PET-OMat-S (machine-learned potential) predicts that CaNi2Al intermetallic (R-3m) has a G_Hill of 30.47 GPa, a modulus of elasticity (Hill average) of 78.63 GPa, a second-order elastic constant C11 of 151.3 GPa, a second-order elastic constant C12 of 63.55 GPa, a second-order elastic constant C13 of 25.17 GPa and a second-order elastic constant C33 of 78.02 GPa.
PET-OMat-S (machine-learned potential) predicts that the gold aluminum sulfide AuAlS2 (P63/mmc) has a G_Hill of 17.68 GPa, a modulus of elasticity (Hill average) of 49.24 GPa, a second-order elastic constant C11 of 97.89 GPa, a second-order elastic constant C12 of 37.09 GPa, a second-order elastic constant C13 of 49.53 GPa and a second-order elastic constant C33 of 305.8 GPa.
MACE-MPA-0+D3(BJ) (machine-learned potential) predicts that Sr2Ca2IBr7 (Cm) has a G_Hill of 6.64 GPa, a modulus of elasticity (Hill average) of 17.18 GPa, a highest Gamma-point phonon wavenumber of the calculated cell of 206.7 1/cm, a mixing enthalpy with respect to P2/m SrCaI4 and P2/m SrCaBr4 of 2.796 meV/atom and a Poisson's ratio (Voigt–Reuss–Hill average) of 0.293.
MACE-MPA-0+D3(BJ) (machine-learned potential) predicts that Al4SeS3Cl4 (P1) has a G_Hill of 9.82 GPa, a modulus of elasticity (Hill average) of 24.77 GPa, a highest Gamma-point phonon wavenumber of the calculated cell of 544.6 1/cm, a mixing enthalpy with respect to C2/m AlSCl and C2/m AlSeCl of 0.415 meV/atom and a Poisson's ratio (Voigt–Reuss–Hill average) of 0.261.
PET-OMat-S (machine-learned potential) gives Sc2NiSiO6 (R-3) a G_Hill of 71.77 GPa, a modulus of elasticity (Hill average) of 185.9 GPa, a second-order elastic constant C11 of 303.5 GPa, a second-order elastic constant C12 of 157.2 GPa, a second-order elastic constant C13 of 63.71 GPa and a second-order elastic constant C33 of 228.3 GPa.
PET-OMat-S (machine-learned potential) gives the barium calcium telluride Ba2CaTe3 (P-3m1) a G_Hill of 17.96 GPa, a modulus of elasticity (Hill average) of 45.09 GPa, a second-order elastic constant C11 of 51.61 GPa, a second-order elastic constant C12 of 17.53 GPa, a second-order elastic constant C13 of 21.99 GPa and a second-order elastic constant C33 of 50.25 GPa.
PET-OMat-S (machine-learned potential) predicts that Sr4SeS3 (Pm-3m) has a G_Hill of 30.65 GPa, a modulus of elasticity (Hill average) of 74.69 GPa, a highest Gamma-point phonon wavenumber of the calculated cell of 191.5 1/cm, a mixing enthalpy with respect to Fm-3m SrS and Fm-3m SrSe of 11.03 meV/atom, a Poisson's ratio (Voigt–Reuss–Hill average) of 0.219 and a speed of sound (longitudinal, polycrystalline) of 4.736 km/s.
PET-OMAD-S (machine-learned potential) predicts that Ga2In5N3As4 (R3m) has a G_Hill of 22.29 GPa, a modulus of elasticity (Hill average) of 60.70 GPa, a second-order elastic constant C11 of 95.46 GPa, a second-order elastic constant C12 of 60.27 GPa, a second-order elastic constant C13 of 50.42 GPa and a second-order elastic constant C33 of 153.1 GPa.